Relaxed structures from a DFT study of these cases:
- C on O's site with added H near the interface of amorphous SiO2 on amorphous InGaZnO4 (model 2)
- C on O's site near the interface of amorphous SiO2 on amorphous InGaZnO4 (model 2)

They can include metastable forms and reference structures, such as a clean host or a free molecule. Learned potentials proposed many of the starting structures, and made any amorphous part.

A periodic cell (CGa20HIn20O149Si35Zn20, charge +4, net moment 1 μB), relaxed in r2SCAN:
246
Lattice="11 0 0 0 11 0 0 0 26.7144" pbc="T T T"
In 10.948 9.104 0.043
O 4.735 3.023 0.057
O 1.304 6.887 0.107
O 3.623 9.103 0.121
Zn 8.989 1.157 0.222
O 7.002 1.36 0.294
Zn 10.768 3.432 0.511
O 7.22 3.869 0.583
O 6.631 6.799 0.682
O 6.856 9.393 0.841
Zn 5.872 0.006 0.955
O 9.719 10.578 0.992
Ga 2.565 10.517 1.07
Zn 2.804 7.661 1.159
O 9.88 7.9 1.382
Zn 10.985 6.335 1.642
Zn 2.431 2.538 1.682
O 3.891 6.262 1.748
O 4.216 0.048 1.81
O 1.533 9.101 1.77
O 9.652 2.459 1.878
O 1.063 4.144 1.881
O 9.107 5.402 1.965
O 1.598 0.845 2.098
In 8.526 9.242 2.253
Zn 10.556 0.682 2.44
In 7.964 3.528 2.613
In 5.698 6.683 2.572
O 3.439 3.308 3.081
In 2.785 5.265 3.187
O 1.176 6.715 3.235
O 7.375 7.751 3.343
O 6.655 2.14 3.428
Ga 4.566 10.251 3.482
O 8.958 10.848 3.541
In 0.074 3.452 3.567
O 6.847 5.173 3.631
Ga 8.557 6.198 3.614
Ga 1.601 8.539 3.572
O 3.524 8.725 3.689
O 6.374 10.269 3.74
Zn 4.851 2.445 4.015
Zn 1.956 0.742 4.106
O 0.27 1.604 4.339
O 9.338 4.207 4.342
Ga 7.387 0.735 4.388
O 3.849 0.653 4.466
O 4.489 6.269 4.465
O 0.947 9.97 4.562
O 9.615 7.157 4.712
O 1.575 4.584 5.004
Zn 10.095 0.079 5.145
Zn 6.956 8.728 5.087
Ga 5.886 5.249 5.329
In 0.261 6.286 5.437
Ga 3.752 7.743 5.447
O 8.67 1.399 5.625
O 1.828 7.763 5.599
O 4.704 3.729 5.667
O 5.046 9.064 5.918
Ga 2.87 3.696 6.073
O 8.348 9.608 6.144
O 6.2 1.042 6.202
O 6.75 6.872 6.214
In 9.132 3.302 6.317
O 7.226 4.372 6.4
Ga 1.182 9.492 6.405
In 4.336 0.155 6.473
O 2.606 1.901 6.483
O 0.055 10.984 6.874
O 9.807 5.334 6.987
Zn 6.191 2.828 7.142
O 3.949 6.788 7.124
Zn 7.864 0.452 7.222
Ga 0.976 1.48 7.322
Ga 8.003 5.946 7.251
O 2.736 9.99 7.267
O 10.913 2.965 7.412
Zn 5.576 7.828 7.481
O 0.023 8.446 7.524
Ga 9.198 8.877 7.557
O 2.571 4.274 7.832
O 8.006 2.372 8.121
Zn 0.33 4.638 8.184
Ga 2.929 6.032 8.398
O 8.709 7.332 8.509
O 4.51 0.781 8.575
Zn 3.297 2.566 8.702
O 8.42 10.188 8.717
O 5.39 3.281 8.869
O 1.11 6.231 8.902
O 1.7 1.36 9.045
O 6.971 5.625 8.967
O 5.449 8.909 8.991
Ga 0.805 8.043 9.17
In 3.609 9.973 9.182
O 2.617 8.16 9.712
Ga 8.528 2.827 9.79
Ga 5.544 4.83 9.822
O 3.991 5.837 9.932
Zn 9.809 10.804 9.935
Ga 8.375 6.218 10.009
O 9.941 1.705 10.095
In 7.039 9.312 10.149
In 5.334 1.623 10.318
O 0.11 9.361 10.294
Ga 0.724 2.028 10.397
O 9.1 4.539 10.493
O 3.697 2.878 10.695
O 0.989 3.808 10.847
O 3.268 10.777 11.091
O 7.314 2.262 11.157
Ga 3.488 7.278 11.174
O 7.852 7.531 11.253
O 5.939 10.824 11.282
O 8.586 10.198 11.429
Ga 2.709 4.125 11.532
O 10.389 6.938 11.538
O 6.086 4.965 11.658
O 5.112 8.072 11.78
In 1.41 10.118 11.767
O 0.725 1.082 11.967
Zn 10.438 4.215 11.965
O 2.847 5.864 12.291
C 10.926 6.22 12.341
O 2.615 8.481 12.493
In 7.42 0.534 12.596
Zn 6.87 3.554 12.635
In 4.337 9.876 12.62
In 6.394 6.746 12.656
In 9.187 8.705 12.701
O 2.72 3.464 13.263
Zn 1.446 7.198 13.377
O 0.144 8.989 13.456
O 6.26 2.024 13.623
O 10.4 3.138 13.642
In 1.302 1.956 13.746
O 8.198 7.169 13.924
O 1.942 10.857 13.937
O 8.206 4.398 14.004
H 8.319 5.372 14.028
O 8.416 10.338 14.044
O 5.461 10.666 14.104
In 3.367 5.077 14.322
O 5.209 6.244 14.375
Si 0.846 9.935 14.664
Si 5.443 1.145 14.762
Si 9.418 3.559 14.871
O 3.953 1.672 15.063
O 2.103 6.547 15.125
O 10.678 10.858 15.29
O 8.639 2.322 15.545
Si 9.173 10.275 15.49
O 1.585 2.738 15.592
Si 8.123 7.563 15.553
O 4.002 8.264 15.629
Si 5.237 7.229 15.72
O 6.602 8.072 15.755
O 9.248 8.682 15.801
O 1.447 8.974 15.786
O 10.072 4.531 15.982
O 6.272 1.271 16.131
Si 3.06 2.518 16.127
Si 2.503 7.813 16.113
O 3.891 4.011 16.202
O 8.381 6.324 16.505
O 8.463 0.003 16.704
Si 7.781 1.456 16.656
O 5.029 6.232 16.959
Si 9.48 5.386 17.263
Si 4.797 4.708 17.442
O 3.027 1.865 17.565
O 6.213 3.982 17.571
O 2.516 7.493 17.659
O 7.806 2.046 18.131
O 10.54 6.236 18.117
O 8.69 4.466 18.296
O 0.644 0.749 18.396
Si 7.413 3.539 18.595
Si 1.935 1.717 18.754
O 3.95 4.609 18.777
O 1.362 3.155 19.209
Si 2.582 7.854 19.247
O 9.841 9.72 19.276
O 3.002 9.384 19.507
Si 10.807 0.005 19.596
Si 10.839 6.515 19.724
O 1.143 7.453 19.827
O 2.865 1.035 19.88
O 3.688 6.933 19.941
O 7.012 3.605 20.12
Si 3.83 5.362 20.23
O 9.874 1.081 20.39
O 0.053 5.076 20.447
O 9.672 7.377 20.442
Si 2.551 10.584 20.512
Si 1.2 3.938 20.625
Si 9.271 8.937 20.63
O 0.953 10.481 20.622
O 2.578 4.706 20.984
O 7.684 8.986 20.986
O 5.167 5.217 21.065
Si 6.422 4.306 21.453
Si 9.365 0.529 21.843
O 0.944 2.814 21.763
O 9.816 9.921 21.861
O 7.747 0.458 21.976
O 3.202 10.565 21.954
O 7.5 5.28 22.107
O 5.625 9.779 22.319
Si 7.217 9.923 22.256
O 5.898 3.102 22.374
O 10.022 1.472 22.976
Si 4.386 10.521 23.018
Si 0.456 2.21 23.173
O 8.83 7.29 23.319
O 9.709 4.913 23.361
Si 8.311 5.749 23.415
O 4.912 0.947 23.553
Si 5.333 2.483 23.72
O 7.813 9.592 23.743
O 1.371 1.138 24.013
O 3.972 3.237 24.248
O 0.528 3.413 24.252
O 3.772 9.725 24.273
O 0.982 5.947 24.387
Si 8.871 8.527 24.359
Si 10.817 4.828 24.495
O 7.518 5.456 24.767
O 10.299 9.066 24.825
O 6.468 2.686 24.869
O 3.222 7.217 25.029
O 5.618 8.294 25.394
Si 4.029 8.586 25.353
Si 2.073 6.207 25.543
Si 1.176 1.178 25.628
Si 3.472 3.373 25.763
O 8.194 7.964 25.778
O 2.764 4.793 26.019
O 10.207 4.857 26.033
O 10.758 1.754 26.178
O 2.372 2.219 26.279
O 1.482 10.713 26.256
Si 6.348 2.781 26.474
Si 6.757 8.154 26.504
In 8.271 5.633 26.652

A periodic cell (CGa20HIn20O149Si35Zn20, charge +4, net moment 1 μB), relaxed in r2SCAN:
246
Lattice="11 0 0 0 11 0 0 0 26.7144" pbc="T T T"
In 10.956 9.108 0.043
O 4.743 3.026 0.053
O 1.31 6.889 0.105
O 3.63 9.104 0.123
Zn 8.997 1.161 0.221
O 7.009 1.36 0.297
Zn 10.775 3.436 0.506
O 7.229 3.867 0.577
O 6.634 6.798 0.679
O 6.865 9.393 0.839
Zn 5.88 0.005 0.957
O 9.727 10.581 0.99
Ga 2.573 10.52 1.07
Zn 2.809 7.662 1.16
O 9.89 7.905 1.384
Zn 10.991 6.337 1.641
Zn 2.44 2.541 1.678
O 3.897 6.263 1.747
O 4.224 0.05 1.811
O 1.541 9.104 1.771
O 9.66 2.462 1.873
O 1.071 4.147 1.876
O 9.112 5.405 1.958
O 1.607 0.849 2.095
In 8.534 9.245 2.252
Zn 10.565 0.685 2.439
In 7.972 3.531 2.61
In 5.704 6.687 2.571
O 3.449 3.309 3.077
In 2.794 5.266 3.188
O 1.183 6.717 3.233
O 7.381 7.754 3.34
O 6.664 2.143 3.429
Ga 4.575 10.254 3.484
O 8.968 10.851 3.54
In 0.083 3.454 3.563
O 6.854 5.176 3.626
Ga 8.564 6.202 3.608
Ga 1.611 8.541 3.574
O 3.534 8.728 3.69
O 6.383 10.272 3.739
Zn 4.859 2.447 4.014
Zn 1.966 0.746 4.104
O 0.279 1.607 4.336
O 9.346 4.207 4.335
Ga 7.396 0.738 4.388
O 3.857 0.656 4.467
O 4.495 6.27 4.464
O 0.957 9.974 4.563
O 9.621 7.158 4.708
O 1.585 4.585 5.003
Zn 10.107 0.082 5.145
Zn 6.964 8.73 5.086
Ga 5.894 5.249 5.324
In 0.27 6.288 5.429
Ga 3.762 7.745 5.449
O 8.681 1.4 5.625
O 1.836 7.766 5.597
O 4.713 3.732 5.666
O 5.056 9.067 5.921
Ga 2.88 3.699 6.076
O 8.358 9.612 6.142
O 6.209 1.045 6.204
O 6.755 6.871 6.205
In 9.144 3.302 6.312
O 7.237 4.372 6.393
Ga 1.194 9.496 6.407
In 4.345 0.159 6.475
O 2.619 1.904 6.486
O 0.068 10.99 6.875
O 9.821 5.334 6.973
Zn 6.202 2.831 7.146
O 3.958 6.794 7.128
Zn 7.874 0.454 7.224
Ga 8.015 5.947 7.235
Ga 0.99 1.485 7.326
O 2.747 9.992 7.272
O 10.926 2.969 7.409
Zn 5.589 7.828 7.483
O 0.038 8.453 7.53
Ga 9.212 8.879 7.552
O 2.583 4.28 7.834
O 8.015 2.376 8.119
Zn 0.34 4.647 8.174
Ga 2.94 6.038 8.405
O 8.717 7.328 8.483
O 4.522 0.776 8.581
Zn 3.314 2.577 8.71
O 8.439 10.188 8.718
O 5.396 3.274 8.876
O 1.119 6.235 8.904
O 1.714 1.377 9.049
O 6.977 5.623 8.955
O 5.466 8.905 8.999
Ga 0.824 8.049 9.176
In 3.626 9.965 9.184
O 2.639 8.152 9.715
Ga 8.534 2.832 9.789
Ga 5.559 4.828 9.823
O 4.005 5.833 9.935
Zn 9.831 10.811 9.93
Ga 8.383 6.224 9.989
O 9.951 1.714 10.086
In 7.06 9.317 10.151
In 5.336 1.608 10.33
O 0.138 9.376 10.296
Ga 0.73 2.043 10.397
O 9.109 4.547 10.479
O 3.712 2.879 10.711
O 1 3.815 10.867
O 3.299 10.776 11.096
O 7.323 2.259 11.159
Ga 3.52 7.272 11.181
O 7.88 7.545 11.219
O 5.963 10.817 11.3
O 8.61 10.221 11.431
Ga 2.721 4.125 11.547
O 10.408 6.96 11.538
O 6.107 4.966 11.66
O 5.139 8.049 11.805
In 1.437 10.129 11.775
O 0.727 1.088 11.963
Zn 10.436 4.247 11.958
O 2.878 5.863 12.302
C 10.939 6.238 12.339
O 2.635 8.482 12.491
In 7.445 0.538 12.61
Zn 6.842 3.531 12.628
In 4.366 9.861 12.625
In 6.467 6.742 12.66
In 9.217 8.74 12.701
O 2.72 3.471 13.282
Zn 1.461 7.205 13.376
O 0.169 9.006 13.463
O 6.255 2.005 13.63
O 10.336 3.151 13.616
In 1.288 1.968 13.735
O 8.173 7.306 13.892
O 1.955 10.876 13.936
O 8.121 4.347 14.109
O 8.454 10.376 14.07
O 5.463 10.646 14.13
In 3.401 5.089 14.32
O 5.289 6.204 14.408
Si 0.87 9.948 14.672
Si 5.451 1.125 14.78
H 7.612 4.854 14.761
Si 9.409 3.527 14.893
O 3.97 1.675 15.082
O 2.116 6.543 15.119
O 10.707 10.859 15.325
Si 8.139 7.588 15.527
Si 9.201 10.279 15.52
O 8.693 2.27 15.6
O 1.568 2.705 15.593
O 4.029 8.237 15.61
Si 5.269 7.214 15.741
O 6.622 8.07 15.815
O 9.275 8.681 15.825
O 1.487 8.981 15.78
O 10.09 4.485 16.001
O 6.297 1.248 16.139
Si 3.048 2.51 16.127
Si 2.527 7.806 16.102
O 3.858 4.017 16.214
O 8.388 6.278 16.401
Si 7.798 1.423 16.692
O 8.481 10.972 16.752
O 5.027 6.222 16.98
Si 9.474 5.377 17.238
Si 4.784 4.696 17.45
O 6.2 3.956 17.525
O 3.022 1.864 17.569
O 2.535 7.487 17.648
O 10.507 6.251 18.099
O 7.796 2.041 18.159
O 8.652 4.484 18.271
O 0.64 0.747 18.401
Si 7.389 3.542 18.581
Si 1.931 1.714 18.757
O 3.978 4.594 18.808
O 1.361 3.155 19.206
Si 2.579 7.852 19.236
O 9.837 9.719 19.28
O 2.994 9.382 19.498
Si 10.804 0.002 19.6
Si 10.825 6.517 19.707
O 1.133 7.447 19.799
O 2.86 1.032 19.884
O 3.681 6.931 19.94
O 6.961 3.647 20.095
Si 3.823 5.366 20.249
O 9.873 1.079 20.396
O 0.037 5.074 20.421
O 9.668 7.377 20.441
Si 2.547 10.577 20.511
Si 1.186 3.94 20.618
Si 9.267 8.937 20.633
O 0.95 10.475 20.625
O 2.558 4.715 20.985
O 7.681 8.984 20.991
O 5.139 5.233 21.121
Si 6.411 4.324 21.457
Si 9.363 0.527 21.848
O 0.929 2.818 21.757
O 9.813 9.918 21.865
O 7.746 0.457 21.98
O 3.202 10.547 21.951
O 7.509 5.288 22.093
O 5.626 9.775 22.326
Si 7.216 9.921 22.261
O 5.92 3.103 22.373
O 10.021 1.47 22.982
Si 4.384 10.521 23.017
Si 0.454 2.211 23.172
O 8.836 7.294 23.317
O 9.716 4.918 23.353
Si 8.317 5.752 23.406
O 4.907 0.954 23.536
Si 5.342 2.485 23.714
O 7.815 9.593 23.748
O 1.375 1.142 24.008
O 3.985 3.245 24.244
O 0.532 3.416 24.249
O 3.776 9.735 24.281
O 0.988 5.95 24.384
Si 8.877 8.528 24.36
Si 10.822 4.832 24.49
O 7.522 5.454 24.756
O 10.303 9.068 24.826
O 6.475 2.675 24.867
O 3.226 7.223 25.026
O 5.624 8.297 25.392
Si 4.035 8.59 25.355
Si 2.079 6.21 25.54
Si 1.185 1.181 25.624
Si 3.481 3.377 25.758
O 8.199 7.959 25.777
O 2.772 4.796 26.014
O 10.21 4.86 26.027
O 10.767 1.757 26.175
O 2.381 2.222 26.272
O 1.491 10.716 26.254
Si 6.355 2.778 26.472
Si 6.762 8.154 26.503
In 8.273 5.632 26.644

A periodic cell (CGa20HIn20O149Si35Zn20, charge +3), relaxed in r2SCAN:
246
Lattice="11 0 0 0 11 0 0 0 26.7144" pbc="T T T"
O 4.72 3.25 0.019
In 10.957 9.083 0.033
In 8.405 5.887 0.092
O 3.497 9.099 0.146
Zn 8.998 1.227 0.204
O 6.978 1.553 0.182
Zn 10.734 3.582 0.561
O 7.216 4.052 0.577
O 6.675 6.971 0.748
Zn 5.848 0.234 0.88
O 6.738 9.544 0.897
O 9.689 10.601 0.963
Ga 2.51 10.559 1.069
Zn 2.636 7.62 1.225
O 9.695 7.862 1.273
O 4.193 0.123 1.747
Zn 2.335 2.587 1.7
O 3.918 6.293 1.712
O 1.416 9.228 1.817
O 9.602 2.498 1.865
O 1.03 4.149 1.968
O 1.564 0.889 2.142
O 9.082 5.395 2.098
In 8.443 9.283 2.225
Zn 10.693 6.63 2.318
Zn 10.536 0.731 2.404
In 7.879 3.512 2.561
In 5.691 6.72 2.579
O 1.442 6.892 2.979
O 3.385 3.316 3.102
In 2.769 5.282 3.141
O 6.6 2.07 3.345
O 7.433 7.702 3.442
Ga 4.544 10.299 3.384
O 8.929 10.858 3.522
In 10.973 3.578 3.648
O 6.733 5.14 3.632
Ga 1.603 8.647 3.626
O 3.506 8.809 3.743
Ga 8.479 6.066 3.811
O 6.331 10.23 3.758
Zn 4.817 2.428 3.965
Zn 1.91 0.837 4.155
O 3.825 0.657 4.432
Ga 7.355 0.713 4.371
O 0.21 1.697 4.364
O 9.137 4.15 4.393
O 10.009 6.868 4.44
O 4.388 6.287 4.468
O 0.89 10.042 4.637
O 1.469 4.687 5.023
Zn 10.09 0.141 5.12
Zn 6.874 8.723 5.093
Ga 5.743 5.207 5.296
Ga 3.684 7.743 5.48
O 8.622 1.388 5.614
O 4.605 3.678 5.588
O 1.754 7.813 5.604
Ga 2.759 3.688 5.961
In 0.244 6.321 6.013
O 5.019 9.013 5.988
O 6.158 0.993 6.148
O 8.291 9.593 6.112
O 6.65 6.819 6.152
In 4.32 0.033 6.385
O 2.467 1.873 6.375
In 9.003 3.3 6.352
O 7.054 4.316 6.386
Ga 1.073 9.514 6.477
O 10.965 0.018 6.945
Zn 6.077 2.755 7.077
O 9.538 5.392 7.108
Zn 7.824 0.462 7.211
O 3.921 6.787 7.162
O 2.674 9.953 7.248
Ga 0.857 1.561 7.307
Ga 7.72 5.864 7.324
O 10.82 3.061 7.406
Zn 5.57 7.779 7.516
O 10.883 8.451 7.624
Ga 9.072 8.91 7.572
O 2.708 4.152 7.752
O 7.926 2.356 8.078
O 1.023 6.199 8.248
Ga 2.877 5.885 8.312
Zn 3.334 2.381 8.357
O 4.457 0.609 8.469
O 8.287 7.483 8.483
Zn 10.879 4.615 8.561
O 8.398 10.258 8.733
O 5.206 3.095 8.779
O 1.667 1.533 9.018
O 6.857 5.504 9.015
O 5.422 8.797 9.077
In 3.563 9.778 9.109
Ga 0.591 7.809 9.306
O 2.475 7.992 9.686
Ga 8.436 2.808 9.756
Ga 5.439 4.573 9.875
Ga 8.412 6.224 9.919
Zn 9.836 10.826 9.94
O 9.276 4.525 10.021
O 3.771 5.593 10.02
O 9.885 1.728 10.117
In 7.116 9.176 10.145
In 5.192 1.383 10.268
Ga 0.627 2.272 10.316
O 0.215 9.481 10.445
O 10.424 6.921 10.539
O 0.994 4.099 10.562
O 7.18 2.179 11.01
O 3.534 10.865 10.971
O 4.321 3.195 11.143
Ga 3.397 7.281 11.17
Ga 2.745 4.319 11.332
O 7.86 7.396 11.284
O 6.12 10.71 11.321
O 8.69 10.011 11.437
O 6.369 4.822 11.534
Zn 10.526 5.103 11.598
In 1.616 10.422 11.731
O 0.947 1.348 11.821
O 5.088 7.863 11.757
In 9.835 8.387 11.98
O 2.484 6.049 12.259
In 7.688 0.644 12.435
Zn 5.897 3.258 12.449
O 2.755 8.732 12.417
In 4.602 9.795 12.543
In 6.404 6.529 12.564
O 2.464 3.549 12.979
C 9.808 5.58 13.487
Zn 1.743 7.412 13.458
O 0.324 8.77 13.55
O 6.186 1.824 13.594
O 9.271 6.968 13.652
In 1.205 2.068 13.755
O 1.682 0.013 13.874
O 8.975 0.286 13.922
O 8.781 4.77 14.016
O 10.38 2.792 14.122
O 4.936 5.687 14.128
H 10.659 5.565 14.185
O 5.44 10.45 14.266
In 2.978 4.828 14.446
O 6.868 7.16 14.645
Si 0.949 9.832 14.684
Si 5.452 0.969 14.798
O 3.935 1.528 15.033
Si 9.427 3.611 15.065
Si 8.465 7.431 15.06
O 8.597 8.999 15.132
O 2.193 6.585 15.232
Si 5.45 6.643 15.349
Si 9.2 10.508 15.287
O 1.931 3.166 15.453
O 4.439 7.877 15.564
O 2.083 9.103 15.565
O 10.781 10.362 15.626
O 8.186 2.78 15.666
Si 3.234 2.501 16.118
Si 2.888 7.821 16.096
O 6.209 1.213 16.21
O 4.213 3.838 16.224
O 10.152 4.438 16.28
O 8.825 6.649 16.378
O 8.582 0.24 16.566
Si 7.72 1.591 16.682
O 5.7 5.871 16.726
Si 9.496 5.489 17.335
O 2.892 1.806 17.484
Si 4.959 4.623 17.466
O 2.868 7.72 17.672
O 7.939 2.096 18.198
O 6.002 3.669 18.164
O 8.366 4.756 18.199
O 10.528 6.231 18.301
O 0.599 0.828 18.399
O 3.819 5.055 18.492
Si 1.882 1.79 18.746
Si 7.493 3.533 18.792
O 1.372 3.256 19.195
Si 2.724 8.009 19.275
O 9.82 9.787 19.329
Si 10.797 0.069 19.606
O 3.124 9.529 19.598
O 1.222 7.623 19.686
Si 10.956 6.639 19.826
O 2.837 1.162 19.883
Si 3.944 5.479 20.076
O 3.721 7.067 20.107
O 9.905 1.18 20.392
O 7.479 3.61 20.389
Si 1.367 4.019 20.642
O 0.306 5.249 20.595
O 5.431 5.205 20.559
O 9.817 7.495 20.602
O 0.972 10.538 20.599
Si 2.567 10.717 20.556
Si 9.304 9.031 20.718
O 2.84 4.649 20.899
O 7.708 9.075 21.051
Si 6.512 4.4 21.44
Si 9.375 0.663 21.845
O 1.064 2.903 21.774
O 7.754 0.597 21.933
O 9.835 10.061 21.91
O 3.171 10.755 22.02
O 5.717 3.304 22.304
O 7.301 5.479 22.304
O 5.604 9.969 22.313
Si 7.202 10.077 22.259
O 10.04 1.626 22.952
Si 4.38 10.701 23.065
Si 0.483 2.341 23.172
O 9.598 5.052 23.402
O 8.755 7.464 23.377
Si 8.231 5.929 23.544
O 4.911 1.135 23.573
Si 5.25 2.696 23.699
O 7.784 9.799 23.756
O 1.377 1.283 24.041
O 3.88 3.409 24.245
O 0.487 3.56 24.218
O 0.915 6.084 24.287
Si 8.825 8.725 24.39
O 3.811 9.924 24.351
Si 10.761 4.962 24.487
O 6.421 2.968 24.799
O 3.199 7.363 24.843
O 10.271 9.228 24.826
O 7.541 5.692 24.956
Si 2.013 6.421 25.42
O 5.553 8.383 25.438
Si 3.966 8.694 25.366
Si 1.168 1.318 25.655
Si 3.413 3.582 25.773
O 8.135 8.24 25.813
O 2.68 5.004 25.983
O 10.218 4.976 26.042
O 10.747 1.893 26.193
O 2.343 2.398 26.304
O 1.475 10.851 26.261
Si 6.337 3.017 26.414
Si 6.697 8.307 26.539
O 1.257 7.207 26.621

A periodic cell (CGa20HIn20O149Si35Zn20, charge +2, net moment 1 μB), relaxed in r2SCAN:
246
Lattice="11 0 0 0 11 0 0 0 26.7144" pbc="T T T"
In 0 9.009 0.043
In 8.414 5.804 0.089
Zn 9.041 1.14 0.221
O 7.006 1.457 0.162
O 3.532 9.015 0.168
O 7.255 3.954 0.537
Zn 10.748 3.507 0.575
O 6.698 6.898 0.747
Zn 5.893 0.166 0.927
O 6.776 9.469 0.912
O 9.742 10.516 0.979
Ga 2.554 10.484 1.089
Zn 2.672 7.523 1.23
O 9.732 7.768 1.264
Zn 2.384 2.509 1.695
O 3.949 6.191 1.704
O 4.24 0.026 1.776
O 9.596 2.399 1.82
O 1.446 9.145 1.813
O 1.054 4.051 1.986
O 9.093 5.304 2.086
O 1.632 0.813 2.151
In 8.485 9.181 2.229
Zn 10.72 6.533 2.321
Zn 10.582 0.663 2.421
In 7.899 3.413 2.546
In 5.717 6.625 2.584
O 1.481 6.797 2.972
O 3.473 3.244 3.057
In 2.817 5.188 3.167
O 6.624 1.965 3.339
Ga 4.577 10.214 3.426
O 7.462 7.605 3.451
O 8.952 10.749 3.522
O 6.758 5.034 3.635
Ga 1.642 8.56 3.617
In 0.026 3.502 3.694
O 3.548 8.705 3.716
Ga 8.499 5.959 3.803
O 6.366 10.134 3.781
Zn 4.845 2.333 3.999
Zn 1.933 0.771 4.216
O 0.17 1.565 4.271
Ga 7.389 0.612 4.362
O 9.154 4.027 4.37
O 4.441 6.195 4.438
O 10.048 6.752 4.405
O 3.869 0.571 4.461
O 0.946 9.952 4.638
Zn 10.097 0.008 5.13
O 1.524 4.567 5.063
Zn 6.904 8.636 5.116
Ga 5.761 5.104 5.315
Ga 3.731 7.657 5.447
O 8.621 1.255 5.626
O 4.612 3.579 5.626
O 1.805 7.719 5.578
Ga 2.773 3.511 6.047
In 0.285 6.26 6.001
O 5.03 8.95 5.988
O 8.325 9.515 6.127
O 6.153 0.941 6.22
O 6.673 6.716 6.155
O 2.392 1.699 6.289
In 9.016 3.156 6.333
O 7.093 4.215 6.394
In 4.302 0.019 6.468
Ga 1.127 9.402 6.476
O 10.957 10.854 6.936
O 9.632 5.225 7.007
O 3.95 6.628 7.067
Zn 7.801 0.332 7.243
Zn 6.103 2.69 7.168
Ga 7.831 5.783 7.273
O 2.704 9.866 7.292
Ga 0.887 1.364 7.373
O 10.848 2.864 7.36
Zn 5.557 7.686 7.49
O 10.943 8.286 7.556
Ga 9.134 8.854 7.593
O 2.732 3.974 7.835
O 8.006 2.214 8.124
Ga 2.958 5.757 8.296
O 1.09 6.046 8.291
O 8.475 7.308 8.342
Zn 10.978 4.434 8.411
O 4.481 0.599 8.575
Zn 3.307 2.356 8.783
O 8.316 10.089 8.792
O 5.388 3.154 8.91
O 7.148 5.35 9.022
O 1.652 1.242 9.06
O 5.397 8.66 9.066
In 3.586 9.733 9.177
Ga 0.632 7.71 9.287
Ga 8.631 2.7 9.758
Ga 5.629 4.723 9.837
O 4.039 5.725 9.828
Ga 8.68 6.158 9.827
O 2.461 7.928 9.776
O 9.514 4.396 9.962
Zn 9.686 10.695 10.044
O 10.002 1.558 10.188
In 5.458 1.463 10.272
In 6.947 9.07 10.304
O 0.035 9.301 10.34
Ga 0.774 1.899 10.514
O 10.471 6.799 10.545
O 3.708 2.478 10.747
O 1.213 3.699 10.779
O 7.384 2.219 11.098
O 7.916 7.241 11.139
O 3.402 10.43 11.125
Ga 3.628 7.083 11.177
Zn 10.938 5.015 11.311
O 5.998 10.731 11.315
Ga 2.919 3.848 11.57
O 8.543 9.914 11.558
O 5.943 4.823 11.66
In 1.531 9.83 11.672
O 5.277 7.892 11.868
O 0.968 0.9 12.036
In 9.616 8.23 12.084
O 3.022 5.585 12.257
O 2.663 8.117 12.502
In 7.502 0.483 12.568
Zn 6.91 3.47 12.627
In 6.716 6.483 12.743
In 4.418 9.646 12.79
O 3.003 3.204 13.309
C 10.813 5.501 13.274
Zn 1.516 6.701 13.281
O 0.246 8.853 13.3
O 6.152 1.995 13.559
O 7.978 4.821 13.586
H 10.037 6.217 13.575
O 9.055 0.889 13.779
In 1.787 1.545 13.776
O 10.547 4.266 13.839
O 8.341 7.569 13.803
O 2.356 10.428 13.862
O 5.699 10.591 14.147
In 3.59 4.914 14.268
O 5.306 6.155 14.347
Si 1.044 9.67 14.497
Si 9.076 4.371 14.699
Si 5.657 1.084 14.815
O 0.138 10.906 15.004
Si 9.515 0.095 15.082
O 2.267 6.282 15.18
O 8.755 9.682 15.157
O 4.151 1.442 15.322
Si 8.154 8.216 15.301
O 8.479 3.055 15.357
O 1.732 2.456 15.566
Si 5.291 7.184 15.633
O 6.558 8.139 15.58
O 4.004 8.168 15.552
O 1.384 8.679 15.698
O 9.57 5.318 15.897
O 6.658 1.316 16.08
Si 2.546 7.627 16.076
Si 3.183 2.4 16.212
O 3.943 3.925 16.198
O 9.23 0.851 16.476
Si 8.088 1.98 16.502
O 8.796 7.562 16.627
O 5.143 6.19 16.9
Si 9.216 6.131 17.253
Si 4.678 4.747 17.466
O 3.086 1.958 17.726
O 2.603 7.519 17.664
O 5.921 3.875 17.929
O 8.141 2.666 17.952
O 8.04 5.355 18.046
O 10.447 6.324 18.26
O 0.694 0.809 18.459
Si 7.408 3.959 18.58
O 3.626 4.887 18.647
Si 1.953 1.791 18.865
Si 2.597 7.946 19.235
O 1.362 3.228 19.292
O 9.82 9.795 19.319
O 2.993 9.49 19.479
Si 10.814 0.066 19.622
Si 10.849 6.622 19.815
O 1.145 7.572 19.804
O 2.841 1.108 20.032
O 3.665 7.069 20.052
O 7.402 3.87 20.18
Si 3.801 5.474 20.168
O 9.897 1.164 20.406
O 0.126 5.197 20.545
O 9.71 7.481 20.582
Si 2.532 10.615 20.569
Si 1.247 4.03 20.698
O 5.273 5.226 20.698
Si 9.268 9.034 20.692
O 0.935 10.499 20.657
O 2.659 4.758 21.045
O 7.675 9.084 21.026
Si 6.49 4.45 21.4
O 0.971 2.901 21.817
Si 9.357 0.638 21.854
O 9.8 10.033 21.907
O 7.736 0.578 21.954
O 3.162 10.482 22.018
O 5.849 3.247 22.256
O 7.317 5.487 22.282
Si 7.209 10.048 22.277
O 5.62 9.891 22.358
O 10.013 1.57 22.993
Si 4.37 10.621 23.057
Si 0.452 2.29 23.212
O 4.843 1.117 23.42
O 9.612 5.007 23.413
O 8.783 7.424 23.384
Si 8.247 5.894 23.538
Si 5.295 2.641 23.627
O 7.814 9.76 23.764
O 1.381 1.226 24.032
O 3.95 3.391 24.198
O 0.476 3.497 24.27
O 0.936 6.023 24.28
Si 8.852 8.682 24.4
O 3.865 9.928 24.417
Si 10.772 4.914 24.506
O 6.458 2.828 24.756
O 3.213 7.342 24.811
O 10.298 9.18 24.839
O 7.548 5.638 24.943
Si 2.051 6.371 25.396
O 5.578 8.315 25.444
Si 3.996 8.649 25.38
Si 1.218 1.252 25.657
Si 3.465 3.53 25.728
O 8.158 8.184 25.814
O 2.739 4.957 25.937
O 10.238 4.928 26.061
O 10.799 1.814 26.208
O 2.395 2.348 26.266
O 1.543 10.789 26.259
Si 6.377 2.916 26.374
Si 6.723 8.241 26.547
O 1.299 7.139 26.607
O 4.767 3.182 26.686
